According to PBE0-D3(BJ) on r2SCAN+rVV10 geometries, the reaction Zr-O + H2O → Zr-OH + H-O of one molecule with one Zr-O bond in glassy ZrO<sub>2</sub> (at one 1.99 Å bond picked for a low transition state, with the attacked Zr bonded to 6 O, and the leaving O to 2 Zr at an angle of 119° to the bond) (remark: not checked against measurements; a learned potential made the glass; other bonds change too; the search is unsure in glasses with a metal) has a relative energy ΔE of the reactant complex (free gas + empty glass = 0) of -0.37 eV.
According to PW6B95-D3(BJ)//ωB97X-D3(BJ), the gas-phase oxidative addition Ir(C2H4)Cp + H2O → IrH(C2H4)Cp(OH) (remark: the same calculation in ωB97M-V missed its lab check on transition metals' reaction enthalpies) has a ΔH<sub>rxn</sub> at 298 K of -72.3 kJ/mol.